Simulation summary

Crystal, Symmetry, System, Method, Remark, Result
Ag3TlHfS4, P-43m, -, BEEF-vdW, -, harmonic mean of the directional hole effective masses 0.898 mₑ; G_VRH 5.05 GPa; modulus of elasticity (Hill average) 14.29 GPa; single-crystal elastic constant C11 46.03 GPa; single-crystal elastic constant C12 19.22 GPa
monoclinic Li1 Nb3 O8, No. 14, -, optB88-vdW, doubtful, harmonic mean of the directional hole effective masses 2.268 mₑ
cubic Bi1 Hg1 Na1 Sr1, No. 216, biaxially strained by -1.5% in the (001) plane, mTASK, -, harmonic mean of the directional hole effective masses 0.250 mₑ
BaCu2TiS4, I222, at 4.5 GPa, DFT-r2SCAN, -, harmonic mean of the directional hole effective masses 0.376 mₑ
rhombohedral Al8 As3 Sb5, No. 160, pressure: 2 GPa, DFT-PBEsol, -, harmonic mean of the directional hole effective masses 0.261 mₑ
rhombohedral F6 Ta1 Tl1, No. 148, -, DFT (LDA), doubtful, harmonic mean of the directional hole effective masses 1.105 mₑ
In7GaSe4S4, P3m1, -3% biaxial strain in the (0001) plane, r²SCAN+D3(BJ), -, harmonic mean of the directional hole effective masses 0.436 mₑ; energy difference ΔE with respect to the unstrained lattice 15.96 meV/atom; mean biaxial stress (tension positive) -3.222 GPa
HfGeSi2O8, P3, -0.8% biaxial strain in the (0001) plane, DFT-r2SCAN, -, harmonic mean of the directional hole effective masses 2.406 mₑ; energy difference ΔE with respect to the unstrained lattice 0.566 meV/atom; mean biaxial stress (tension positive) -0.341 GPa
scheelite-type ZrGeO₄, -, biaxially strained by -1% in the (001) plane, TM, doubtful, harmonic mean of the directional hole effective masses 1.473 mₑ
monoclinic C2 Hg1 N2 Te2, No. 12, -, DFT (LDA), -, harmonic mean of the directional hole effective masses 0.829 mₑ
C2H8CdI2N4Se2, P21/c, -, SG4, -, harmonic mean of the directional hole effective masses 2.384 mₑ
rhombohedral S3 Se2 Zn5, No. 160, -1.5% axial strain in the [0001] direction, DFT-PBEsol, -, harmonic mean of the directional hole effective masses 0.356 mₑ; energy difference ΔE with respect to the unstrained lattice 1.762 meV/atom; uniaxial stress (tension positive) -1.709 GPa